DFT results

Calculations on Cu4Al4TeSe3S4 (P1) with PBEsol yield an excess enthalpy over a mechanical mixture of P-4 CuAlSeS and P-4 CuAlTeS of 4.237 meV per atom.